Calculated properties

According to HSE06, Ni$_{3}$Fe(PO$_{4}$)$_{4}$ [Pm, monoclinic] has a largest absolute integrated magnetization in any Fe atomic sphere of 4.01 μ_B, a largest absolute integrated magnetization in any Ni atomic sphere of 1.14 μ_B and a largest absolute integrated magnetization in any O atomic sphere of 0.11 μ_B.